Within r2SCAN, cubic calcium difluoride is found to have an electronic permittivity by r2SCAN of 2.18. Measurements on it find an electronic permittivity of 2.06 (fluorite, above 10^12 Hz). Ag6Si2O7 [P2/c] was studied in r2SCAN, where its density equals 6.72 g/cm³, its energy above competing phases equals 19 meV/atom and its cohesive energy equals 4.38 eV/atom. In the lab, it shows a density of 6.58 g/cm³ (monoclinic, single crystal). Within r2SCAN+U, FeCdF4 [Cmmm, No. 65] is found to have a density of 4.94 g/cm³ and an energy above competing phases of 32 meV/atom. Cs2GeP2 [Ibam, No. 72] was studied in DD-RSH-CAM with spin-orbit coupling, where its calculated band gap equals 2.5 eV. Within r2SCAN, bixbyite lutetium(III) oxide is found to have a calculated least direct gap of 4.10 eV. When Lu2O3 (Ia-3) is measured, the band gap is 5.8 eV (cubic). Within r2SCAN, Ag11MnO2 [P-3m1, No. 164] is found to have a volume of 16 Å³ per atom. Within r2SCAN, Gd2Al [Pnma] is found to have a volume of 27 Å³ per atom. C20Sb3O2F5 [P1, No. 1] was studied in r2SCAN, where its calculated least direct gap equals 0.20 eV. Within rev-vdW-DF2, matlockite-type bismuthyl iodide is found to have a density of 7.85 g/cm³ and an energy above competing phases of -54 meV/atom. Experimentally, it has a density of 7.92 g/cm³ (tetragonal, 298 K). Within r2SCAN, ErS2 [Pnma, No. 62] (remark: 4f levels left out) is found to have a calculated band gap of 0.0 eV. Ti3NH4 [R-3m, No. 166] was studied in r2SCAN, where its energy above competing phases equals 14 meV/atom, its cohesive energy equals 4.43 eV/atom and its states at Fermi level equals 0.29 per eV per atom. Within PBE, PbO2 [P321] is found to have a density of 9.72 g/cm³, an energy above competing phases of 142 meV/atom, a cohesive energy of 3.71 eV/atom and a states at Fermi level of 0.12 per eV per atom. When PbO2 (P42/mnm) is measured, the cohesive energy is 970.7 kJ/mol (298 K). When PbO2 (plattnerite, P42/mnm) is measured, the density is 9.375 g/cm³ (given as specific gravity).